Computed values

compound & space group & case & method & remark & electron band mass [m0] \\
\hline
Cd2Zn3Hg3S2Te6 & C2 & - & PBEsol+D3 & - & 0.04 \\
KTl$_2$AgH$_4$ & Imm2, #44 & - & WC & doubtful: the gap is so narrow that the bands may be inverted & 0.33 \\
CuP$_2$BiSe$_6$ & R$\bar{3}$, #148 & - & rev-vdW-DF2 & - & 0.16 \\
rhombohedral CrCl$_3$ & - & - & vdW-DF-cx & doubtful & 2.59 \\
NaSnF$_2$Br & P2$_1$/m, #11 & - & TASK & doubtful & 0.88 \\
RbTlIn$_2$Cl$_4$ & P2/m, #10 & - & DFT (LDA) & doubtful & 0.37 \\
Ag₂BeI₄ & I4̄2m, tetragonal & - & SCAN+rVV10 & - & 0.26 \\
MgSn$_3$O$_4$ & C2/m, #12 & 2D form, 2 monolayers & r2SCAN+D3(BJ) & - & 0.84 \\
orthorhombic SiP$_2$ & Pnma, #62 & 2D form, 2 monolayers & rVV10 & - & 0.25 \\
Ba$_4$Na$_4$Se$_3$SF$_4$ & I4mm, #107 & - & vdW-DF2 & - & 0.33 \\
CdAlCl4 & P-1 & - & DFT (LDA) & - & 0.72 \\
Hf3TiS5Se3 & Cm & sheet, 1 layer & mBEEF & - & 0.64 \\
Sc$_3$GaAl$_2$P$_6$ & C222, #21 & - & hybrid DFT (HSE06) & - & 0.58 \\
Ag$_2$HgSI$_2$ & Cmc2$_1$, #36 & - & hybrid DFT (HSE06) & - & 0.27 \\
MgCd$_4$S$_3$TeSe & Pm, #6 & - & DFT (r2SCAN) & - & 0.16 \\
ordered Rb$_2$S$_{0.5}$Se$_{0.5}$ & R$\bar{3}$m, #166 & - & PBEsol+D3 & - & 0.30 \\